DFT results

DFT-r2SCAN gives Cr6PdGa4 (P4/mmm) a mean atomic volume of 13.8 A^3/atom. DFT-r2SCAN gives TiVN2 (P2/c) a maximum atomic magnetic moment μ_max of 1.22 μB, a saturation magnetization of 0.00 T, an absolute value of the spin polarization at EF of 0.00 % and an energy change from FM to the most stable non-FM ordering of -183 meV per magnetic atom. r²SCAN+U predicts that SrNiIrO6 (P312) has a mean atomic volume of 13.1 A^3/atom. r²SCAN+rVV10 predicts that Ga2IrO5 (C2/c) has a calculated density of 8.64 g/cm3, a decomposition energy (negative if stable) of 69 meV per atom, a crystal binding energy relative to isolated atoms of 5.13 eV per atom and a N(EF) of 0.17 per eV per atom.